Calculated properties

zinc blende SiGe, iridium replacing silicon, ordered alloy, q = +1; r2SCAN (remark: such values missed their lab check; one k-point can split like atoms by about 0.3 eV; the frozen core may make Si's shifts 10 to 20% too large); Si 2p ΔBE (initial state, defective minus perfect crystal, 11-atom average at 3.9 Å from the defect center) 0.22 eV
alpha-quartz SiO2 in P3221, Ga on Si's site next to interstitial H, charge 0; r2SCAN (remark: such values missed their lab check); initial-state chemical shift of the silicon 2p binding energy for one atom 3.8 Å from the centre of the defect, referenced to the perfect lattice -0.45 eV; initial-state Si 2p ΔBE referenced to the defect-free host (1 atom, distance to defect center 3.9 Å, algebraic minimum over 2 nonequivalent sites at that distance) 0.19 eV; initial-state ΔE_B(Si 2p) w.r.t. perfect crystal (one atom at r = 3.9 Å from defect center, higher-valued of 2 site types at this r) 0.27 eV
diamond cubic Si in Fd-3m, interstitial C next to interstitial H, charge +1; r2SCAN (remark: such values missed their lab check; one k-point can split like atoms by about 0.3 eV; the frozen core may make Si's shifts 10 to 20% too large); Si 2p ΔBE (initial state, defective minus perfect crystal, 2-atom average at 3.5 Å from the defect center) 0.32 eV; initial-state Si 2p core-level binding energy shift relative to the pristine crystal, averaged over 2 atoms at 3.9 Å from the defect center (lower value of 2 inequivalent site types at that distance) 0.17 eV; initial-state Si 2p core-level binding energy shift relative to the pristine crystal, averaged over 2 atoms at 3.9 Å from the defect center (higher value of 2 inequivalent site types at that distance) 0.48 eV; initial-state chemical shift of the silicon 2p binding energy for one atom 4.0 Å from the centre of the defect, referenced to the perfect lattice 0.45 eV; initial-state chemical shift of the silicon 2p binding energy for one atom 4.9 Å from the centre of the defect, referenced to the perfect lattice 0.40 eV
zircon-type HfSiO4, nitrogen–vacancy complex (N_{O}–V_{O}), charge state -1; r2SCAN (remark: such values missed their lab check); initial-state chemical shift of the silicon 2p binding energy for one atom 2.5 Å from the centre of the defect, referenced to the perfect lattice -0.91 eV; O 1s ΔBE (initial state, defective minus perfect crystal, 4-atom average at 2.7 Å from the defect center) -0.34 eV; initial-state chemical shift of the silicon 2p binding energy for one atom 2.8 Å from the centre of the defect, referenced to the perfect lattice -0.83 eV; initial-state chemical shift of the oxygen 1s binding energy for one atom 3.0 Å from the centre of the defect, referenced to the perfect lattice -0.51 eV; initial-state chemical shift of the oxygen 1s binding energy for one atom 3.2 Å from the centre of the defect, referenced to the perfect lattice -0.53 eV; O 1s ΔBE (initial state, defective minus perfect crystal, 2-atom average at 3.3 Å from the defect center) -0.28 eV